Density: theory against experiment

PaBr4 (I41/amd)
- calculated, r²SCAN+rVV10: 5.86 g/cm³
- calculated, r2SCAN: 5.69 g/cm³
- calculated, PBEsol: 6.012 g/cm³
- lab: 5.9 g/cm³ (298 K)

PaCl5 (C2/c)
- calculated, r²SCAN+rVV10: 3.78 g/cm³
- calculated, rev-vdW-DF2: 3.76 g/cm³
- calculated, optB86b-vdW: 3.79 g/cm³
- lab: 3.74 g/cm³ (monoclinic)
- lab: 3.81 g/cm³ (monoclinic)

rhodonite (CaMn4Si5O15)
- calculated, r²SCAN+U: 3.6 g/cm³
- lab: 3.727 g/cm³ (rhodonite, X-ray density)
- lab: 3.67 g/cm³ (rhodonite, single crystal)

Rb9O2 (P21/m)
- calculated, r²SCAN+rVV10: 2.03 g/cm³
- lab: 2.009 g/cm³ (single crystal)

Cs2ZrO3 (Cmcm)
- calculated, PBE0: 5.14 g/cm³
- calculated, HSE06: 5.13 g/cm³
- calculated, PBE: 5.01 g/cm³
- lab: 5.2 g/cm³ (orthorhombic, theoretical (X-ray) density)

Na2S (Fm-3m)
- calculated, LDA: 1.986 g/cm³
- lab: 1.86 g/cm³ (fluorite, pycnometric)
- lab: 1.856 g/cm³ (cubic, 287 K)
- lab: 1.9 g/cm³

CaLu2O4 (Pnma)
- calculated, r2SCAN: 8.2 g/cm³
- calculated, HSE06: 8.11 g/cm³
- calculated, PBEsol: 8.34 g/cm³
- lab: 8.09 g/cm³ (CaFe2O4 type, single crystal, X-ray diffraction)

EuSe (Fm-3m)
- calculated, PBEsol: 7.241 g/cm³
- lab: 6.45 g/cm³ (halite)
- lab: 6.44 g/cm³ (rock salt)
- lab: 6.455 g/cm³ (cubic)

Tl2HgGeSe4 (I-42m)
- calculated, r²SCAN+rVV10: 7.66 g/cm³
- calculated, r2SCAN: 7.39 g/cm³
- lab: 7.716 g/cm³ (tetragonal, calculated from X-ray cell)

CuSbS2 (Pnma)
- calculated, HSE06: 4.42 g/cm³
- calculated, PBEsol: 5.178 g/cm³
- calculated, PBE: 4.39 g/cm³
- lab: 5.01 g/cm³ (chalcostibite, calculated from X-ray cell)
- lab: 4.95 g/cm³ (chalcostibite)
- lab: 4.959 g/cm³ (chalcostibite, natural mineral, specific gravity)
- lab: 4.98 g/cm³ (orthorhombic)

Y3Co2 (Pnnm)
- calculated, r2SCAN: 5.5 g/cm³
- calculated, r²SCAN+rVV10: 5.59 g/cm³
- calculated, PBE: 5.71 g/cm³
- lab: 5.58 g/cm³ (single crystal, X-ray density, X-ray diffraction)

KCdCl3 (Pnma)
- calculated, r2SCAN: 3.3 g/cm³
- calculated, PBE: 3.13 g/cm³
- calculated, HSE06+D3: 3.45 g/cm³
- lab: 3.33 g/cm³ (E24)

β-MnS (F-43m)
- calculated, HSE06: 3.26 g/cm³
- calculated, r2SCAN: 3.4 g/cm³
- calculated, HSEsol: 3.38 g/cm³
- lab: 3.3 g/cm³ (β, cubic, 298 K)
- lab: 3.271 g/cm³ (sphalerite, 298 K)
- lab: 3.289 g/cm³ (β)

SrCu2(BO3)2 (I-42m)
- calculated, r²SCAN+U: 4.08 g/cm³
- calculated, r2SCAN: 4.08 g/cm³
- lab: 4.1 g/cm³ (tetragonal)

Sn(SeO3)2 (P21/c)
- calculated, r2SCAN: 4.57 g/cm³
- calculated, HSE06: 4.469 g/cm³
- calculated, PBEsol: 4.567 g/cm³
- lab: 4.68 g/cm³ (β, monoclinic, single crystal, calculated from X-ray cell)

Er (P63/mmc)
- calculated, PBEsol: 9.061 g/cm³
- calculated, r2SCAN: 8.92 g/cm³
- lab: 9044 kg/m³, or 9.044 g/cm³ (hexagonal)
- lab: 9051 kg/m³, or 9.051 g/cm³ (hcp, 293 K)
- lab: 9.06 g/cm³ (293 K, macroscopic)